{"formula": "PdCoCaGe2", "sg": "I-4m2", "case": "neutral germanium-on-palladium antisite defect (Ge_Pd), 25 atoms/cell", "xc": "PBEsol+DMFT", "largest paramagnetic-state d-shell local moment at long times [μ_B]": 0.435, "largest equal-time local magnetic moment of any d shell [μ_B]": 1.448}